Calculated properties

| Formula | Space group | Method | Result |
|---|---|---|---|
| CaYBe4Si4 | P4/mmm | DFT-r2SCAN | V/N 14.9 Å³/atom |
| GeHgS4Zn | I-4 | DFT-r2SCAN | D_calc 4.76 g cm⁻³; signed distance to the hull of all other phases (positive above) 10 meV atom⁻¹; cohesion energy 3.03 eV per atom |
| MoSe4Te2W2 | Amm2 | r2SCAN+D4 | electron density-of-states effective mass 2.96 m_e; minimum energy separation to the next conduction band for states near the CBM 0.25 eV; minimum directional electron effective mass 0.78 m_e; maximum directional electron effective mass 1.89 m_e; splitting between the lowest and next conduction bands at the conduction band minimum 0.48 eV; DOS effective mass md* for holes 1.82 m_e |
| CaLa2O6Sn | R-3 | DFT-r2SCAN | r2SCAN electronic dielectric constant 4.15 |
| CuAlSi2P4 | Pmn21 | DFT-r2SCAN | net magnetization 0.00 μB per atom |
| monoclinic AlGaO3 | - | DFT-r2SCAN | theoretical Kane energy EP of the lowest direct interband transition 2.69 eV |
| CuIrLi2 | P-6m2 | phonons alone in r2SCAN, at 300 K | mean free path of conduction electrons at 300 K with the r2SCAN meta-GGA 8.5 nm |
| BrH2I2Rb | Imm2 | r2SCAN+rVV10 | D_calc 3.60 g cm⁻³; signed distance to the hull of all other phases (positive above) 32 meV atom⁻¹; cohesion energy 2.31 eV per atom |